Calculated properties

## gas-phase reaction CoI3 → CoI2 + I
PBE0-D3(BJ) results
remark: a ground state's spin is unsure; spin-orbit coupling is treated only roughly
reaction enthalpy for bond cleavage at 298 K: 90.9 kJ mol⁻¹
reaction entropy at a temperature of 298 K and a pressure of 1 bar: 103 J/(mol K)

## amorphous oxide of Ga and Zn in the atomic ratio 1:5, O atom (neighbours Zn at 1.81 Å (which has 3 O), Zn at 1.98 Å (4 O), Zn at 2.01 Å (4 O); 3.54 Å from the defect) at interstitial H (charge -1; as H on metal; nearest metals Zn at 1.6 Å, Zn at 1.8 Å, Zn at 2.6 Å, Ga at 2.9 Å and Zn at 3.2 Å)
HSE06 ΔSCF on r2SCAN geometries results
remark: not checked against measurements; a learned potential made the glass; usually not the lowest form at this charge; without the cell's charged background, about 0.2 eV higher per unit of positive charge
XPS chemical shift ΔE_b of the O 1s level relative to its mean in the defect-free film: -0.36 eV

## bare Cu(111), reaction Hf(NMe2)4 → C8H23HfN4* + H* (by C-H scission; Hf(NMe2)4 = tetrakis(dimethylamido)hafnium) at a full inhibitor layer of benzenethiol (bound by PhSH → C6H5S* + ½ H2; 5.4 per nm²), less one molecule per cell,, 1.48 nm² cell
optB88-vdW//r2SCAN+rVV10 results
remark: not checked against measurements; a product has no bond to the surface, and might desorb; a surface atom is drawn up, over an unknown barrier; the inhibitors move aside, over an unknown barrier
reaction energy to the adsorbed products, relative to the separated reactants: 1.41 eV

## low quartz (silica), Ge_Si–Mg_Si complex, charge -2, atom: O with 1 Ge at 1.68 Å and 1 Mg at 1.92 Å, 1.7 Å from the defect
PBEsol ΔSCF on r2SCAN geometries results
remark: such values missed their lab check
O 1s core-level shift relative to the perfect crystal: -3.99 eV

## gaseous SeMe(SMe)
PBE0-D3(BJ) results
central-atom-to-ligand Se-C distance: 1.948 Å
central-atom-to-ligand Se-S distance: 2.173 Å
intrinsic atomic orbital charge on the central Se: 0.12 e
Bader partial charge on the Se centre: 0.20 e

## 3-layer stack of GaSe in AbbA BccB CbbC stacking, stacking order: bottom → top, anions: uppercase
rev-vdW-DF2 results
remark: not checked against measurements
⟨φ⟩_2 − ⟨φ⟩_1 (layer averages of the electrostatic potential at the atoms, numbered from the lowest layer): -14.8 mV
⟨φ⟩_3 − ⟨φ⟩_2 (layer averages of the electrostatic potential at the atoms, numbered from the lowest layer): -10.4 mV

## 3-atom Ir cluster on TiN(111), with a full layer of O in the places of the next N, and H on one O in three
r2SCAN+rVV10 results
remark: an idealized termination; this method missed its lab check; reactions weren't searched for, so a lower one may exist
relative energy of the surface-bond-cleaving geometry versus the lowest-lying intact geometry: -2.50 eV

## hcp Ru(10-10) with an ordered adlayer of one O atom per primitive surface cell, cut with its top layer 0.78 Å above the next, primitive surface cell
PBEsol + Boltzmann transport results
remark: the same calculation in r2SCAN missed its lab check; the layer's order was imposed; the layer has no moiré or disorder to scatter from
1 − p, with p the Fuchs specularity parameter (0 for specular reflection): 0.457
surface-scattering contribution to the resistivity–thickness product per surface, thick-film limit, averaged over current directions: 3.10 μΩ cm nm
dρ/d(1/t) per surface in the thick-film limit, J ∥ [1-210]: 3.49 μΩ cm nm
dρ/d(1/t) per surface in the thick-film limit, J ∥ [0001]: 2.70 μΩ cm nm

## silicon, Al_Si–Co_i complex, charge 0, spin 1, about C3v symmetry, nucleus: Co with 1 Al at 2.42 Å and 9 Si at 2.47 to 2.77 Å, part of the defect and with the most spin
DD-PBE0 on HSE06 geometries results
remark: not checked against measurements
⁵⁹Co nuclear quadrupole coupling constant: 13.8 MHz

## aqueous CH3O3S⁻ ion, singlet; ligand, in any protonation state: methanesulfonate
ωB97M-V/SMD//B3LYP-D4 with no outer waters results
most negative donor-atom IAO charge: -1.08 e

## adsorption system of SiHCl3 on hydroxylated ZrO2(-111) (monoclinic phase), 4.5 bridging OH nm^-2, coverage 0.75 per nm², reacted: split into SiHCl2 (on O and Zr) and Cl (on Zr), 1 Si-Cl bond opened
ωB97M-V//r2SCAN+rVV10 results
remark: not checked against measurements; other products may be lower
reactive adsorption energy from the gas (negative if exothermic): -2.44 eV

## rhombohedral aluminum fluoride, B_i defect
r2SCAN results
net atomic charge of B from Bader analysis, defect charge state +3: 2.53 e
net atomic charge of B from Bader analysis, defect charge state +1: 1.02 e
net atomic charge of B from Bader analysis, defect charge state 0: 0.13 e
net atomic charge of B from Bader analysis, defect charge state -1: -0.53 e